{"formula": "OSiMe3- and OH-terminated amorphous SiO2 (2.1 and 2.1 per nm², respectively)", "case": "Hf atom (bonded to 4 Br, and to 2 O of the surface) of intact adsorbed HfBr4, surface coverage 0.69 nm⁻²", "xc": "r2SCAN on r2SCAN+rVV10 geometries", "remark": "one small patch, and a learned potential made the glass; the surface is metastable, as it has a lower form", "Bader charge on Hf in the ground state [e]": 2.32, "final-state partial charge on Hf from Bader analysis, including the charge of the core hole [e]": 2.24, "ΔN_Bader of the adsorbate (core-hole state minus ground state, overestimates charge transfer)": 0.17}
{"formula": "clean CoSi2(111) surface with Si–Co–Si trilayer termination", "case": "C atom (bonded to H and 2 C, and to Co of the surface; one of 2 alike) of intact adsorbed CpH, surface coverage 0.91 nm⁻²", "xc": "RPBE ΔSCF on r2SCAN+rVV10 geometries", "remark": "not checked against measurements", "core-level C 1s binding-energy shift (relative to C bonded to H and 2 C in gaseous CpH, C-C 1.35 to 1.46 Å, after adding the adsorbate-free surface's work function) [eV]": -1.18}
{"formula": "hydroxylated monoclinic HfO2(001), with 7.6 bridging OH per nm²", "case": "surface O atom (bonded to H and 2 Hf, and to Hf of the adsorbate; level with the adsorbate-free surface's top heavy atom) beside intact adsorbed Hf(NMe2)4, coverage 0.95 per nm²", "xc": "r2SCAN ΔSCF on r2SCAN+rVV10 geometries", "remark": "its lab check passed, but had no case like this; at best metastable, as a reacted form is lower", "binding energy Eb of the oxygen 1s level with respect to the vacuum level of the surface without adsorbates (calibrated to one measured line) [eV]": 536.85, "O 1s binding energy shift relative to the substrate peak [eV]": 1.55, "O 1s XPS shift due to initial-state effects, measured from the substrate's own peak [eV]": 0.74, "final-state relaxation term in BE(O 1s) − BE(substrate O 1s) [eV]": 0.81}
{"formula": "iPrOH adsorbed on hydroxylated wurtzite ZnO(0001), with 5.6 bridging OH per nm²", "case": "coverage 0.92 per nm², reacted: split into C3H7O (on Zn) and H (on O), 1 O-H bond opened", "xc": "HSE06-D3//r2SCAN+rVV10", "remark": "not checked against measurements; the slab has an unscreened polarization field; other products may be lower", "energy change on reactive adsorption of the gas-phase molecule (negative if exothermic) [eV]": -1.50}
{"formula": "clean Ge(001)-2×1", "case": "reaction GeH3SiH3(g) → GeH3* + SiH3* (dissociative adsorption; the two halves go to facing atoms of two dimer rows) at whichever two nearby dimer atoms give the lowest path (bare Ge and bare Ge), 2.56 nm² cell", "xc": "RPBE//r2SCAN+rVV10", "remark": "r2SCAN+rVV10 missed its lab check on barriers", "forward reaction barrier from the adsorbed state [eV]": 0.74, "ΔETS with reactants at infinite separation as reference [eV]": 0.93, "activation energy of the reverse reaction [eV]": 1.54, "overall energy barrier (largest rise from any state to a later one) [eV]": 0.93}
{"formula": "Rh(acac)(CO)2* → Rh(CH3C(O)CHC(CH2)O)(CO)2* + H* on Rh(111) with an Zn precoverage of 15.9 per nm²", "case": "1.57 nm² cell, acac: acetylacetonate", "xc": "RPBE//rev-vdW-DF2", "ETS relative to the gas-phase reactant [eV]": 2.50}
{"formula": "Co", "sg": "Fm-3m, #225", "case": "substrate-free layer, 4 nm thick, parallel to the (111) plane, number of atomic layers N = 20", "xc": "DFT-PBEsol", "remark": "a lower magnetic state may have been missed", "density of states at the Fermi level [states/(eV atom)]": 1.12}
{"formula": "Si(100)-(2×1) passivated with one F per dimer atom (two per dimer)", "case": "etch step F(g) → F (on the site's own Sn), with none of the surface's bonds parted (the first reaction of F• near the Sn-Si back bond of (*Si)2SnF2; once the site has reacted with 1 F2; Sn in place of the reacting Si atom), lateral cell area of 1.18 nm²", "xc": "RPBE//r2SCAN+rVV10", "remark": "r2SCAN+rVV10 missed its lab check on barriers; a barrierless path may exist; another bond may react more easily; its electronic state is in doubt; semilocal DFT tends to lower or remove radicals' barriers; the etchant has already bound at the start; the saddle may be that of another motion", "energy barrier from the start of the reaction path [eV]": 0.02, "saddle-point energy relative to the separated reactants [eV]": -2.92}